{"formula": "clean (101̄0)-oriented GaN surface", "case": "C atom (in C3H7O; bonded to H, O and 2 C) of reacted iPrOH (split into C3H7O (on Ga) and H (on N)), at a coverage of 1.01/nm²", "xc": "PBEsol ΔSCF on r2SCAN+rVV10 geometries", "remark": "not checked against measurements; other products may be lower", "C 1s BE shift referenced to C bonded to H, O and 2 C in gas-phase iPrOH [eV]": -1.70}
{"formula": "m-WO₃(001)-supported Mo_6 cluster (bare support)", "case": "most stable configuration found, no reaction with the surface", "xc": "r2SCAN+rVV10", "remark": "this method missed its lab check; an atom lies within the surface", "formation energy per atom with respect to bulk metal [eV]": 1.75, "average binding energy per atom of the supported cluster, free-atom reference (positive = bound) [eV]": 4.24, "splitting energy into 4-atom + 2-atom adsorbed clusters [eV]": 0.15}
{"formula": "ZrSSe stacked AbC BaC on a HfSe₂ layer, its Se side down and S side up (Se-Zr-S)", "case": "stacking written from the bottom layer up, anion sites capitalized, lattice mismatch fully accommodated by strain", "xc": "HSE06-D3(BJ) on r2SCAN+rVV10 geometries", "remark": "not checked against measurements", "electrostatic potential of the top vacuum region relative to the bottom one [mV]": -14.2}
{"formula": "4H-polytype SiC(0001̄) with a single H on each top C atom, after it has adsorbed 6.1 H per nm²", "case": "A = 0.98 nm² per surface cell", "xc": "r2SCAN+rVV10", "remark": "a rebuilt layer, which a real surface needn't reach; from a provisional projection; on the hexagonally stacked one of this polytype's two terraces", "bond-averaged H-Si ICOHP for added H atoms with Si coordination number 1 [eV]": -6.11, "ICOBI bond index of the H–Si bonds, averaged over added H with Si coordination number 1": 0.95}
{"formula": "amorphous Al₂O₃ surface at a coverage of 7.2 OH per nm²", "case": "N atom (bonded to 2 C and Hf, and to Al of the surface) of intact adsorbed Hf(NEtMe)4, at a coverage of 0.45/nm²", "xc": "PBEsol ΔSCF on r2SCAN+rVV10 geometries", "remark": "its lab check passed, but had no case like this; one small patch, and a learned potential made the glass; the surface is metastable, as it has a lower form; at best metastable, as a reacted form is lower", "binding energy Eb of the nitrogen 1s level with respect to the vacuum level of the surface without adsorbates (calibrated to one measured line) [eV]": 403.43}
{"formula": "interstitial O₂ molecule in InGaZnO₄ (amorphous, low density, 4.75 g/cm³)", "xc": "HISS", "remark": "a learned potential made the glass; not checked against measurements, and a related check on crystals missed", "std. dev. of the (0/-2) CTL over sites bordering voids [eV]": 0.17, "std. dev. of the (0/-1) CTL over sites bordering voids [eV]": 0.27, "std. dev. of the (-1/-2) CTL over sites bordering voids [eV]": 0.16}
{"formula": "alpha-quartz silica", "sg": "P3₂21, no. 154", "case": "C–Li complex (C_Si–Liᵢ), most stable geometry for each charge state", "xc": "hybrid DFT (HSE06)", "remark": "not checked against measurements", "trap level Et − Ev (0/−) [eV]": 5.70, "pressure derivative of the (0/-1) level position above the valence-band maximum [meV/GPa]": 120, "pressure coefficient of the (0/-1) transition level relative to the conduction band, as depth below the CBM [meV/GPa]": -15}
{"formula": "sphalerite (zinc sulfide)", "case": "N at the S position (N_S), charge -1, atom: Zn with 1 N at 1.95 Å and 3 S at 2.42 Å, 2.0 Å from the defect", "xc": "r2SCAN ΔSCF", "remark": "such values missed their lab check, which had only other elements", "Zn 2p binding energy shift with respect to the pristine bulk [eV]": -0.87, "initial-state contribution to the Zn 2p core-level shift relative to the perfect crystal [eV]": -0.94, "final-state relaxation contribution to the Zn 2p BE shift from the perfect-lattice value [eV]": 0.07}
{"formula": "Ir(111), with a quarter layer of O in fcc hollows (2×2)", "case": "surface Ir atom (bonded to 9 Ir, and to Br of the adsorbate; 1.2 Å below the adsorbate-free surface's top heavy atom; one of 4 alike) beside reacted SiBr4 (split into Br2Si (on Ir and O) and 2 × Br (on Ir)), coverage 0.98 per nm²", "xc": "RPBE ΔSCF on r2SCAN+rVV10 geometries", "remark": "its lab check passed, but had no case like this; other products may be lower", "Ir 4f7/2 binding energy (referenced to the Fermi level, calibrated to one measured line) [eV]": 60.33, "iridium 4f7/2 core-electron binding energy shift (ΔCEBE) from the same level in the substrate [eV]": -0.48}
{"formula": "the gas-phase protolysis Ni(CH2CHCH2)Cp + HN(CH3)2 → Ni(N(CH3)2)Cp + CH3CHCH2", "xc": "PBE0-D3(BJ)//ωB97X-D3(BJ)", "remark": "the same calculation in ωB97M-V missed its lab check on activation energies", "enthalpy of activation at 298 K (singlet pathway, from separated reactants) [kJ/mol]": 59.7}
{"formula": "alpha-bismuth telluride", "case": "Ti at the Bi position (Ti_Bi), Δμi = 0 for all elements, relative to the elemental phases", "xc": "r2SCAN+rVV10 with HSE06 band edges", "remark": "not checked against measurements", "defect formation energy with EF halfway between the VBM and CBM [eV]": -1.08, "stable charge state q at midgap EF [e]": 1}
{"formula": "added Ta atom in a-Si₂N₂O", "case": "charge: 0, configurational average over supercells", "xc": "PBEsol on r2SCAN geometries", "remark": "not checked against measurements; a learned potential made the glass; a lower path may be missing; a saddle is unconfirmed; the guest binds to a flaw of the glass in some cells", "Em for migration 10 Å away from the lowest-energy site [eV]": 4.94}
{"formula": "a-InGaO (In:Ga = 1:5)", "case": "O atom (bonded to 3 Ga; 3.26 Å from the defect) at an O vacancy (charge +2; the missing O was bonded to 1 In and 2 Ga; nearest metals In at 2.3 Å, Ga at 2.5 Å, Ga at 2.9 Å, Ga at 3.1 Å and Ga at 3.3 Å)", "xc": "LAK on r2SCAN geometries", "remark": "such values missed their lab check; a learned potential made the glass; includes a lasting rearrangement of the glass", "¹⁷O quadrupole coupling constant (C_Q) [MHz]": 6.38}
{"formula": "a-InGaZnO (In:Ga:Zn = 1:2:1)", "case": "O atom (bonded to 2 Ga and 1 Zn at 1.81 to 1.90 Å), quenched, defect-free, sample ID 8", "xc": "HSE06 on r2SCAN geometries", "remark": "such values missed their lab check; a learned potential made the glass", "¹⁷O quadrupole coupling constant (C_Q) [MHz]": 5.82}
{"formula": "bare tetragonal SrTiO3(001), TiO2-ended", "case": "ordered monolayer of the carboxylic acid C9H18O2 (R-COOH → RCOO* + H*, R = octyl, H* on a surface anion), grafting density 4.95 molecules/nm², 3 per simulation cell", "xc": "r2SCAN+rVV10 on rev-vdW-DF2 geometries", "remark": "not checked against measurements", "grafting energy per molecule from the vapour onto the ungrafted surface (favourable when negative) [eV]": -2.57}
{"formula": "N vacancy near the interface of Si₃N₄ on the polar faces of GaN", "case": "amorphous Si₃N₄ on GaN(0001̄) (N face), interface no. 2, 3.7 Å from the interface into the Si₃N₄, site with 3 Si nearest neighbours", "xc": "hybrid DFT (HSE06)", "remark": "one site in one model; shallow levels aren't counted; includes a wider rearrangement of the stack; the carrier is trapped on other atoms nearby", "equilibrium charge state with EF = E_VBM of GaN [e]": 3, "most stable defect charge when the Fermi energy is at the bottom of the GaN conduction band [e]": -1}